DFT results

DFT-LDA predicts that the (010) facet of CaRhZn (space group No. 62) (6.6 Å thick) has a calculated band gap of 0.00 eV.

HSE06 hybrid DFT predicts that the (11-20) facet of AsBa2Pd6Si (space group No. 166) (10.0 Å thick) has a calculated band gap of 0.00 eV.

vdW-DF3-opt2 predicts that Mn5NbV4 (space group No. 123) has a calculated band gap of 0.00 eV.

HSE06+D3 gives Ga3InS2Te2 (space group No. 8) a calculated band gap of 0.64 eV.

In experiments on MoO4Zn (P2/c), the band gap is 3.22 eV (wolframite). TASK predicts that beta-MoO4Zn has a calculated band gap of 3.05 eV.

HSE06 hybrid DFT predicts that KNaRbSb (space group No. 216) has a calculated band gap of 1.27 eV.

DFT (PBEsol) predicts that F2HgMg (space group No. 166) has a calculated band gap of 0.00 eV.

In the lab, bulk Sn (α (gray tin)) shows a band gap of 0.0 eV. r2SCAN meta-GGA gives the (0001) facet of hexagonal close-packed Sn (21.3 Å thick) a calculated band gap of 0.00 eV.